Computed values

Formula  Space group  Theory  Remark  net spin moment [μ_B/atom]
tetragonal CdCu2O4  I4_1/a  r²SCAN+rVV10  -  0.00
rhombohedral Re3VSc2  R-3m  DFT (r2SCAN)  the magnetic order is undecided  0.03
monoclinic NdCd4O10B3  Cm  DFT (r2SCAN)  4f moments left out  0.00
monoclinic MnNa2O3  C2/m  r²SCAN+U  -  0.00
monoclinic TiSi2O6  C2  DFT (r2SCAN)  -  0.00
orthorhombic CuIrHf  Pnma  DFT (r2SCAN)  -  0.00
Ca2PN3  Cmce  r²SCAN+U+rVV10  -  0.00
Sr7HfN6  Pbcn  DFT (r2SCAN)  -  0.00
CaCu5-type LaNi5  P6/mmm  DFT (r2SCAN)  -  0.30
rhombohedral NdKO2  R-3m  DFT (r2SCAN)  4f moments left out  0.00
monoclinic BiLuSrBaO6  Pc  hybrid DFT (HSE06)  -  0.00
orthorhombic Y4O4S3  Amm2  DFT (r2SCAN)  -  0.00
Ba4TiSn3Si12O36  P312  DFT (r2SCAN)  -  0.00
triclinic CuZr6O  P-1  DFT (r2SCAN)  -  0.00
trigonal In4Bi2S9  P-3c1  hybrid DFT (HSE06)  -  0.00
orthorhombic TiMnCa2O5  Ima2  r²SCAN+U  -  0.00